Relaxed structures from a DFT study of the etch step (*Ge)SiH2Cl + H(g) → *Ge• + SiH3Cl(g) (H• breaking the last Si-Ge back bond, from the Si side) on Ge(111), with one H on each top Ge atom

They can include metastable forms and reference structures, such as a clean host or a free molecule. Learned potentials proposed many of the starting structures, and made any amorphous part.

A slab (ClGe54H19Si), relaxed in r2SCAN+rVV10 with the first 27 atoms held:
75
Lattice="11.9997 0 0 -5.9999 10.3921 0 0 0 25" pbc="T T F"
H 0 0 6
H 4 0 6
H 8 0 6
H -2 3.464 6
H 2 3.464 6
H 6 3.464 6
H -4 6.928 6
H 0 6.928 6
H 4 6.928 6
Ge 0 0 7.541
Ge 4 0 7.541
Ge 8 0 7.541
Ge -2 3.464 7.541
Ge 2 3.464 7.541
Ge 6 3.464 7.541
Ge -4 6.928 7.541
Ge 0 6.928 7.541
Ge 4 6.928 7.541
Ge 0 2.309 8.358
Ge 4 2.309 8.358
Ge 8 2.309 8.358
Ge -2 5.773 8.358
Ge 2 5.773 8.358
Ge 6 5.773 8.358
Ge -4 9.237 8.358
Ge 0 9.237 8.358
Ge 4 9.237 8.358
Ge 0.003 2.31 10.793
Ge 4.003 2.312 10.794
Ge 8.001 2.308 10.793
Ge -1.997 5.77 10.794
Ge 2.002 5.775 10.794
Ge 6.006 5.771 10.794
Ge -3.996 9.24 10.787
Ge 0.006 9.238 10.793
Ge 4.002 9.237 10.794
Ge 2.005 1.155 11.602
Ge 6.005 1.154 11.609
Ge 10.004 1.153 11.609
Ge 0.006 4.618 11.613
Ge 4.003 4.62 11.612
Ge 8.005 4.617 11.612
Ge -1.994 8.081 11.6
Ge 2.004 8.081 11.615
Ge 6.008 8.081 11.598
Ge 2.011 1.154 14.038
Ge 6.005 1.152 14.049
Ge -1.99 8.081 14.037
Ge 6.011 8.082 14.033
Ge 10.006 1.153 14.05
Ge 0.01 4.616 14.055
Ge 4.005 4.614 14.056
Ge 8.009 4.616 14.052
Ge 2.004 8.081 14.057
Ge 8.008 -0.001 14.835
Ge -1.989 3.461 14.838
Ge 2.008 3.454 14.839
Ge 6.011 3.459 14.836
Ge -3.988 6.928 14.827
Ge 0.002 6.925 14.838
Ge 4.012 6.927 14.836
Ge -5.987 10.39 14.821
Ge -1.994 10.386 14.83
H 8.002 0.004 16.378
H 2.006 3.419 16.378
H -1.985 3.46 16.379
H 6.016 3.454 16.378
H -3.982 6.936 16.369
H -0.023 6.939 16.376
H -5.973 10.387 16.364
H -1.993 10.381 16.371
Si 4.149 7.02 17.204
H 5.388 6.364 17.688
H 4.126 8.427 17.672
Cl 2.548 6.048 18.073

A slab (ClGe54H19Si), relaxed in r2SCAN+rVV10 with the first 27 atoms held:
75
Lattice="11.9997 0 0 -5.9999 10.3921 0 0 0 25" pbc="T T F"
H 0 0 6
H 4 0 6
H 8 0 6
H -2 3.464 6
H 2 3.464 6
H 6 3.464 6
H -4 6.928 6
H 0 6.928 6
H 4 6.928 6
Ge 0 0 7.541
Ge 4 0 7.541
Ge 8 0 7.541
Ge -2 3.464 7.541
Ge 2 3.464 7.541
Ge 6 3.464 7.541
Ge -4 6.928 7.541
Ge 0 6.928 7.541
Ge 4 6.928 7.541
Ge 0 2.309 8.358
Ge 4 2.309 8.358
Ge 8 2.309 8.358
Ge -2 5.773 8.358
Ge 2 5.773 8.358
Ge 6 5.773 8.358
Ge -4 9.237 8.358
Ge 0 9.237 8.358
Ge 4 9.237 8.358
Ge 0.003 2.308 10.794
Ge 4.002 2.312 10.796
Ge 8.002 2.308 10.793
Ge -1.997 5.771 10.794
Ge 2.004 5.769 10.795
Ge 6.001 5.771 10.796
Ge -3.997 9.237 10.794
Ge -0.002 9.235 10.791
Ge 4.002 9.237 10.793
Ge 2.005 1.154 11.611
Ge 6.003 1.15 11.606
Ge 10.004 1.153 11.611
Ge 0.004 4.616 11.611
Ge 4.005 4.619 11.629
Ge 8.004 4.616 11.611
Ge -1.998 8.079 11.613
Ge 2.001 8.081 11.599
Ge 6.004 8.081 11.608
Ge 6.005 1.148 14.043
Ge 8.005 4.613 14.05
Ge 2.003 8.077 14.034
Ge 6.003 8.08 14.047
Ge 2.006 1.152 14.05
Ge 10.005 1.151 14.05
Ge 0.006 4.613 14.05
Ge 4.008 4.61 14.079
Ge -1.998 8.078 14.054
Ge 6.018 3.449 14.842
Ge -1.993 3.46 14.834
Ge 2.001 3.457 14.846
Ge 0.007 6.922 14.831
Ge 8.002 6.921 14.836
Ge -5.993 10.389 14.832
Ge -1.992 10.388 14.832
Ge 2.007 10.384 14.826
Ge 4.002 6.931 14.851
H 0.01 0.001 16.374
H 1.987 3.449 16.386
H 6.051 3.416 16.379
H -1.992 3.458 16.375
H 0.01 6.921 16.372
H 7.997 6.919 16.378
H -1.988 10.39 16.374
H 2.011 10.374 16.369
Si 3.914 7.097 17.228
H 2.549 7.477 17.67
H 4.882 8.104 17.726
Cl 4.372 5.295 18.125

A slab (ClGe54H19Si), relaxed in r2SCAN+rVV10 with the first 27 atoms held:
75
Lattice="11.9997 0 0 -5.9999 10.3921 0 0 0 25" pbc="T T F"
H 0 0 6
H 4 0 6
H 8 0 6
H -2 3.464 6
H 2 3.464 6
H 6 3.464 6
H -4 6.928 6
H 0 6.928 6
H 4 6.928 6
Ge 0 0 7.541
Ge 4 0 7.541
Ge 8 0 7.541
Ge -2 3.464 7.541
Ge 2 3.464 7.541
Ge 6 3.464 7.541
Ge -4 6.928 7.541
Ge 0 6.928 7.541
Ge 4 6.928 7.541
Ge 0 2.309 8.358
Ge 4 2.309 8.358
Ge 8 2.309 8.358
Ge -2 5.773 8.358
Ge 2 5.773 8.358
Ge 6 5.773 8.358
Ge -4 9.237 8.358
Ge 0 9.237 8.358
Ge 4 9.237 8.358
Ge 0.002 2.308 10.794
Ge 4.004 2.305 10.792
Ge 8.002 2.308 10.794
Ge -1.998 5.773 10.794
Ge 2.001 5.771 10.793
Ge 6.003 5.775 10.796
Ge -4.002 9.234 10.797
Ge 0 9.237 10.794
Ge 4.004 9.236 10.796
Ge 2.005 1.152 11.608
Ge 6.005 1.152 11.613
Ge 10.003 1.153 11.611
Ge 0.003 4.616 11.61
Ge 4.004 4.614 11.601
Ge 8.003 4.617 11.611
Ge -1.998 8.081 11.611
Ge 2.003 8.081 11.606
Ge 6.001 8.08 11.629
Ge 2.006 1.152 14.045
Ge 10.006 1.152 14.049
Ge 0.004 4.616 14.049
Ge 4.006 4.616 14.037
Ge 8.006 4.617 14.05
Ge -1.996 8.081 14.049
Ge 2.005 8.078 14.045
Ge 6.006 1.151 14.055
Ge 6.008 8.083 14.08
Ge 0.008 0.009 14.843
Ge -1.995 3.46 14.833
Ge 2.008 3.462 14.826
Ge 6.006 3.463 14.832
Ge -3.986 6.92 14.846
Ge 0.005 6.925 14.83
Ge -1.994 10.389 14.833
Ge 2.01 10.386 14.835
Ge 4.001 6.919 14.853
H 0.017 0.046 16.381
H -1.992 3.459 16.375
H 2.013 3.465 16.369
H 6.007 3.466 16.374
H -3.964 6.906 16.385
H 0.006 6.921 16.373
H -1.996 10.388 16.375
H 2.018 10.379 16.378
Si 3.896 6.79 17.233
H 4.079 5.39 17.688
H 2.595 7.297 17.734
Cl 5.383 7.923 18.109

A slab (ClGe54H19Si), relaxed in r2SCAN+rVV10 with the first 27 atoms held:
75
Lattice="11.9997 0 0 -5.9999 10.3921 0 0 0 27.5" pbc="T T F"
H 0 0 6
H 4 0 6
H 8 0 6
H -2 3.464 6
H 2 3.464 6
H 6 3.464 6
H -4 6.928 6
H 0 6.928 6
H 4 6.928 6
Ge 0 0 7.541
Ge 4 0 7.541
Ge 8 0 7.541
Ge -2 3.464 7.541
Ge 2 3.464 7.541
Ge 6 3.464 7.541
Ge -4 6.928 7.541
Ge 0 6.928 7.541
Ge 4 6.928 7.541
Ge 0 2.309 8.358
Ge 4 2.309 8.358
Ge 8 2.309 8.358
Ge -2 5.773 8.358
Ge 2 5.773 8.358
Ge 6 5.773 8.358
Ge -4 9.237 8.358
Ge 0 9.237 8.358
Ge 4 9.237 8.358
Ge 0.002 2.309 10.795
Ge 4.003 2.309 10.794
Ge 8.002 2.308 10.795
Ge -1.997 5.77 10.795
Ge 2.001 5.772 10.796
Ge 6.002 5.77 10.795
Ge -3.996 9.237 10.789
Ge 0.004 9.237 10.794
Ge 4 9.236 10.795
Ge 2.004 1.153 11.604
Ge 6.004 1.153 11.612
Ge 10.003 1.152 11.613
Ge 0.004 4.616 11.617
Ge 4.002 4.617 11.616
Ge 8.004 4.616 11.613
Ge -1.996 8.081 11.604
Ge 2.003 8.08 11.616
Ge 6.006 8.081 11.599
Ge 2.007 1.152 14.04
Ge -1.993 8.081 14.04
Ge 6.009 8.082 14.036
Ge 6.005 1.151 14.052
Ge 10.005 1.152 14.054
Ge 0.006 4.616 14.059
Ge 4.003 4.612 14.061
Ge 8.006 4.615 14.054
Ge 2.001 8.079 14.06
Ge -1.993 3.46 14.838
Ge 2.003 3.452 14.841
Ge 6.008 3.459 14.839
Ge -3.99 6.927 14.826
Ge -0.002 6.925 14.84
Ge 4.011 6.927 14.841
Ge -5.99 10.389 14.827
Ge -1.996 10.387 14.828
Ge 2.007 10.39 14.839
H 8.006 0.001 16.381
H 2.005 3.418 16.379
H -1.993 3.458 16.38
H 6.012 3.453 16.382
H -3.985 6.935 16.368
H -0.027 6.939 16.379
H -5.978 10.384 16.369
H -1.998 10.383 16.37
Si 4.15 7.013 17.209
H 5.381 6.342 17.692
H 4.143 8.418 17.684
Cl 2.535 6.053 18.067

A slab (ClGe54H20Si, net moment 1 μB), relaxed in r2SCAN+rVV10 with the first 27 atoms held:
76
Lattice="11.9997 0 0 -5.9999 10.3921 0 0 0 27.5" pbc="T T F"
H 0 0 6
H 4 0 6
H 8 0 6
H -2 3.464 6
H 2 3.464 6
H 6 3.464 6
H -4 6.928 6
H 0 6.928 6
H 4 6.928 6
Ge 0 0 7.541
Ge 4 0 7.541
Ge 8 0 7.541
Ge -2 3.464 7.541
Ge 2 3.464 7.541
Ge 6 3.464 7.541
Ge -4 6.928 7.541
Ge 0 6.928 7.541
Ge 4 6.928 7.541
Ge 0 2.309 8.358
Ge 4 2.309 8.358
Ge 8 2.309 8.358
Ge -2 5.773 8.358
Ge 2 5.773 8.358
Ge 6 5.773 8.358
Ge -4 9.237 8.358
Ge 0 9.237 8.358
Ge 4 9.237 8.358
Ge 0.002 2.308 10.795
Ge 4.005 2.307 10.794
Ge 8.002 2.307 10.795
Ge -1.996 5.77 10.795
Ge 2.002 5.771 10.797
Ge 6.002 5.769 10.795
Ge -3.995 9.236 10.789
Ge 0.004 9.236 10.795
Ge 4 9.236 10.795
Ge 2.005 1.151 11.602
Ge 6.006 1.151 11.616
Ge 10.003 1.152 11.614
Ge 0.004 4.615 11.618
Ge 4.003 4.615 11.615
Ge 8.004 4.615 11.613
Ge -1.996 8.08 11.604
Ge 2.003 8.078 11.617
Ge 6.006 8.081 11.599
Ge 2.009 1.151 14.037
Ge -1.993 8.079 14.039
Ge 6.009 8.081 14.036
Ge 6.009 1.148 14.058
Ge 10.004 1.15 14.054
Ge 0.007 4.614 14.06
Ge 4.003 4.61 14.059
Ge 8.006 4.614 14.054
Ge 2.002 8.077 14.061
Ge 2.004 3.45 14.839
Ge -1.993 3.458 14.838
Ge 6.008 3.458 14.84
Ge -3.991 6.926 14.826
Ge -0.002 6.924 14.84
Ge 4.012 6.924 14.84
Ge -5.988 10.389 14.823
Ge -1.995 10.385 14.829
Ge 2.01 10.385 14.848
H 0.028 0 16.364
H 2.005 3.411 16.377
H -1.995 3.455 16.38
H 6.01 3.461 16.382
H -3.987 6.935 16.368
H -0.033 6.94 16.378
H -2 10.38 16.37
H 2.021 10.377 16.391
Si 4.146 6.988 17.209
H 5.361 6.287 17.689
H 4.159 8.388 17.701
Cl 2.504 6.043 18.037
H 4.231 7.237 20.307
